Al(N(CH₃)₂)Cl₂ adsorbed at the (101̄1) face of Ni₂Al₃ with Al termination by rev-vdW-DF2 (remark: this method missed its lab check) -> energy of adsorption (negative = exothermic) -2.89 eV, energy of formation from Al(s), CH₄(g), NH₃(g), HCl(g) and H₂(g) -3.43 eV
XeF₂ adsorbed on GaN(0001) with NH₂ on 3/4 of the top Ga atoms and NH₃ on the remaining 1/4, coverage 0.95 per nm², intact by RPBE-D3//r²SCAN+rVV10 (remark: not checked against measurements; the slab has an unscreened polarization field; at best metastable, as a reacted form is lower in r2SCAN+rVV10) -> adsorption energy, defined as E(adsorbate/surface) − E(surface) − E(free adsorbate) -0.28 eV
aniline adsorbed on fluorinated MgO(111), with 13.1 bridging F per nm², coverage 1.09 per nm², intact by ωB97M-V//r²SCAN+rVV10 (remark: not checked against measurements) -> adsorption energy, defined as E(adsorbate/surface) − E(surface) − E(free adsorbate) -0.52 eV
Cp2Ru on the clean TiC(100) surface, coverage 0.82 per nm², intact by r²SCAN+rVV10 (remark: this method missed its lab check) -> adsorption energy, defined as E(adsorbate/surface) − E(surface) − E(free adsorbate) -0.66 eV
ZrBr₃ adsorbate on D0₂₃-type ZrAl₃(110), Al termination by rev-vdW-DF2 (remark: this method missed its lab check) -> energy of adsorption (negative = exothermic) -3.09 eV, formation energy E_f with respect to solid zirconium and gaseous HBr and H₂ -5.81 eV
Ir(EtCp)(chd) adsorbed on Ir(211) precovered with 7.7 O per nm², 1.82 nm² cell, chd: 1,3-cyclohexadiene by RPBE//rev-vdW-DF2 (remark: the same calculation in rev-vdW-DF2 missed its lab check on clean surfaces; an adsorbate's ring lies on the surface, and has nearly left its metal) -> energy of adsorption (negative = exothermic) 2.32 eV, change in adsorption energy relative to the clean surface (positive = weaker binding) 4.23 eV
Cl(ads) on CoSi₂(111) (Si termination, N precoverage 5.4 nm⁻²), 1.12 nm² cell by r²SCAN+rVV10//rev-vdW-DF2 (remark: the same calculation in rev-vdW-DF2 missed its lab check on clean surfaces; the surface itself rearranges; the layer rearranges into a lower form than its reference; may include a further rebuilding of the surface; the layer is metastable) -> energy of adsorption (negative = exothermic) -3.35 eV, change in adsorption energy relative to the clean surface (positive = weaker binding) 0.02 eV
CO₂ adsorbed on F-terminated Si(100)-(2×1) with one F per dimer atom, coverage 0.85 per nm², intact by rev-vdW-DF2//r²SCAN+rVV10 (remark: not checked against measurements; at best metastable, as a reacted form is lower in r2SCAN+rVV10) -> adsorption energy, defined as E(adsorbate/surface) − E(surface) − E(free adsorbate) -0.30 eV
MoCl₅ adsorbed on Cl-terminated Ge(100)-(2×1) with one Cl per dimer atom, coverage 0.78 per nm², intact by RPBE-D3//r²SCAN+rVV10 (remark: not checked against measurements) -> adsorption energy, defined as E(adsorbate/surface) − E(surface) − E(free adsorbate) -0.38 eV
adsorbed Al(CH₃)₃ on Mo(110) with preadsorbed Cl at 8.0 atoms/nm², 1.12 nm² cell by RPBE//rev-vdW-DF2 (remark: the same calculation in rev-vdW-DF2 missed its lab check on clean surfaces) -> energy of adsorption (negative = exothermic) 0.22 eV
WF6 adsorbed on bare amorphous Al2O3, coverage 0.90 per nm², intact by ωB97M-V//r²SCAN+rVV10 (remark: not checked against measurements; partly dissociated, with a bond stretched by over 18%; one small patch, and a learned potential made the glass; at best metastable, as a reacted form is lower in r2SCAN+rVV10) -> adsorption energy, defined as E(adsorbate/surface) − E(surface) − E(free adsorbate) -2.41 eV
HCl adsorbate on Al/Cu-terminated η2-CuAl(001) slab (axes b < c < a) by RPBE//rev-vdW-DF2 (remark: the same calculation in rev-vdW-DF2 missed its lab check) -> energy of adsorption (negative = exothermic) 0.02 eV
RuO₄ on Al-terminated RuAl(100) with 16.7 H atoms per nm² preadsorbed, 1.07 nm² cell by r²SCAN+rVV10//rev-vdW-DF2 (remark: the same calculation in rev-vdW-DF2 missed its lab check on clean surfaces; the surface itself rearranges; the layer rearranges into a higher form than its reference, and a lower one may exist) -> energy of adsorption (negative = exothermic) -8.40 eV, change in adsorption energy relative to the clean surface (positive = weaker binding) -0.12 eV
ZnEt2 adsorbed on GaAs(100)-(2×2), ending in As-S pairs, coverage 0.78 per nm², intact by HSE06-D3//r²SCAN+rVV10 (remark: not checked against measurements; at best metastable, as a reacted form is lower in r2SCAN+rVV10) -> adsorption energy, defined as E(adsorbate/surface) − E(surface) − E(free adsorbate) -0.96 eV
N₂O on F-functionalized α-cristobalite SiO₂(101) (4.9 F per nm²), coverage 0.61 per nm², intact by RPBE-D3//r²SCAN+rVV10 (remark: not checked against measurements) -> adsorption energy, defined as E(adsorbate/surface) − E(surface) − E(free adsorbate) -0.18 eV
SiH4 adsorbed on Si-terminated tetragonal WSi2(112) precovered with 8.0 Cl per nm², 1.24 nm² cell by r²SCAN+rVV10//rev-vdW-DF2 (remark: the same calculation in rev-vdW-DF2 missed its lab check on clean surfaces; the surface itself rearranges; the layer rearranges into a lower form than its reference; may include a further rebuilding of the surface) -> energy of adsorption (negative = exothermic) -0.24 eV, change in adsorption energy relative to the clean surface (positive = weaker binding) -0.01 eV
BH3 adsorbed on Ru(0001) precovered with 11.8 O per nm², 1.02 nm² cell by rev-vdW-DF2 (remark: this method missed its lab check on clean surfaces) -> energy of adsorption (negative = exothermic) -1.46 eV, change in adsorption energy relative to the clean surface (positive = weaker binding) 1.54 eV
adsorbed ZrCl₄ on clean GaP(110), coverage 0.80 per nm², intact by r²SCAN+rVV10 (remark: this method missed its lab check) -> adsorption energy, defined as E(adsorbate/surface) − E(surface) − E(free adsorbate) -1.52 eV
SiH₃CH₃–MoSi₂(110) adsorption system (tetragonal substrate, molybdenum/silicon surface termination) by rev-vdW-DF2 (remark: this method missed its lab check) -> energy of adsorption (negative = exothermic) -1.36 eV, formation energy relative to CH₄(g), SiH₄(g) and H₂(g) -1.12 eV
Ti(N(CH3)2)2Cl2 adsorbed on Al-terminated Al3Ti(110) precovered with 8.6 C per nm², 1.4 nm² cell by rev-vdW-DF2 (remark: this method missed its lab check on clean surfaces; the surface itself rearranges; the layer rearranges into a lower form than its reference; it may split as it lands; the layer has a lower arrangement that the search missed; may include a further rebuilding of the surface) -> energy of adsorption (negative = exothermic) -3.55 eV, change in adsorption energy relative to the clean surface (positive = weaker binding) -1.38 eV
HfCp(NMe2)3 adsorbed on bare Pd (111), coverage 0.95 per nm², intact by rev-vdW-DF2 (remark: the same calculation in r2SCAN+rVV10 missed its lab check) -> adsorption energy, defined as E(adsorbate/surface) − E(surface) − E(free adsorbate) -2.34 eV
HiPr-amd adsorbed on Ni/Si-terminated NiSi(010) (axes b < a < c), HiPr-amd: N,N'-diisopropylacetamidine by optB88-vdW//rev-vdW-DF2 (remark: the same calculation in rev-vdW-DF2 missed its lab check) -> energy of adsorption (negative = exothermic) -2.42 eV, formation energy relative to CH₄(g), NH₃(g) and H₂(g) 4.21 eV
SiH₃Cl on the Co/Si-terminated (100) surface of CoSi at an initial Cl coverage of 8.5 atoms nm⁻², 1.17 nm² cell by r²SCAN+rVV10//rev-vdW-DF2 (remark: the same calculation in rev-vdW-DF2 missed its lab check on clean surfaces; the surface itself rearranges; an adsorbed state may be short-lived; the slab's lower magnetic state isn't used) -> energy of adsorption (negative = exothermic) -0.28 eV
acetic acid adsorbed on InP(100)-(2×2), ending in P dimers with one H each, coverage 0.72 per nm², intact by rev-vdW-DF2//r²SCAN+rVV10 (remark: not checked against measurements) -> adsorption energy, defined as E(adsorbate/surface) − E(surface) − E(free adsorbate) -0.66 eV
SiMeCl3 adsorbed on bare monoclinic HfO2(-111), coverage 0.76 per nm², intact by HSE06-D3//r²SCAN+rVV10 (remark: not checked against measurements; at best metastable, as a reacted form is lower in r2SCAN+rVV10) -> adsorption energy, defined as E(adsorbate/surface) − E(surface) − E(free adsorbate) -1.79 eV
SiCl4 adsorbed on Si-terminated IrSi(011) (axes b < a < c) precovered with 2.5 CH2CHCH2 per nm², 1.57 nm² cell by rev-vdW-DF2 (remark: this method missed its lab check on clean surfaces) -> energy of adsorption (negative = exothermic) -0.39 eV, change in adsorption energy relative to the clean surface (positive = weaker binding) 0.04 eV
Rh(acac)(cod) adsorbed on Rh(211) precovered with 7.9 O per nm², 1.78 nm² cell, acac: acetylacetonate, cod: 1,5-cyclooctadiene by RPBE//rev-vdW-DF2 (remark: the same calculation in rev-vdW-DF2 missed its lab check on clean surfaces; the surface itself rearranges) -> energy of adsorption (negative = exothermic) 0.43 eV
Al(CH₃)₂Cl adsorbed on the CH₃-precovered Al-terminated Al₃Ta(110) surface (8.6 CH₃/nm²), 1.4 nm² cell by RPBE//rev-vdW-DF2 (remark: the same calculation in rev-vdW-DF2 missed its lab check on clean surfaces; the layer has a lower arrangement that the search missed) -> energy of adsorption (negative = exothermic) 0.14 eV
CF₂ on the clean (001) surface of tetragonal β-Mo₂N-type W₂N, coverage 0.68 per nm², intact by r²SCAN+rVV10 (remark: this method missed its lab check; the surface is metastable, as it has a lower form; at best metastable, as a reacted form is lower in r2SCAN+rVV10) -> adsorption energy, defined as E(adsorbate/surface) − E(surface) − E(free adsorbate) -3.09 eV
atomic Cl adsorbed on Si-terminated MnP-type RhSi(011) (axes b < a < c) precovered with 20.2 Rh per nm², 1.58 nm² cell by rev-vdW-DF2 (remark: this method missed its lab check on clean surfaces) -> energy of adsorption (negative = exothermic) -3.86 eV, change in adsorption energy relative to the clean surface (positive = weaker binding) -0.23 eV
SiMe4 adsorbed on bare hexagonal La2O3(0001), coverage 0.83 per nm², intact by RPBE-D3//r²SCAN+rVV10 (remark: not checked against measurements) -> adsorption energy, defined as E(adsorbate/surface) − E(surface) − E(free adsorbate) -0.43 eV
CoCp2 adsorbed on bare β-Si3N4(0001), coverage 0.67 per nm², intact by ωB97M-V//r²SCAN+rVV10 (remark: not checked against measurements; partly dissociated, with a bond stretched by over 18%; the surface is metastable, as it has a lower form) -> adsorption energy, defined as E(adsorbate/surface) − E(surface) − E(free adsorbate) -3.79 eV